Simulation summary

At the r2SCAN+rVV10 on r2SCAN geometries level, cleavage fracture on a (111) plane decorated with Al_Cu substitutional defects in copper (Cu) (space group Fm3̄m) (1 Al per 2 primitive in-plane unit cells (planar density 9.04 × 10¹⁴ cm⁻²), electrically neutral cell, fracture plane between layers initially 2.06 Å apart) (remark: not checked against measurements) shows a change in the rigid work of separation per Al atom (from the pure crystal's) of -0.31 eV, a peak traction (in rigid separation, estimated at r2SCAN's peak opening) of 22.2 GPa and a relative change in the peak traction (from the pure crystal's, estimated at r2SCAN's peak opening) of -8.0 %.